{"compound": "a free-standing (001) film of 6 cation layers cut from polar orthorhombic (Pca21) HfO2", "system": "polar axis c, 1×2 cell, with 2 × (OH⁻ added on the positive face and H⁺ added on the negative face), doped with 1 La for Hf and 1 F for O per 52 Å² cell, dopants in the outermost cation layer at the polarization's positive face", "method": "r2SCAN+rVV10", "remark": "not checked against measurements", "shortest distance from La to F [Å]": 2.66, "mean change in the bond vectors far from the dopants [Å]": 0.01}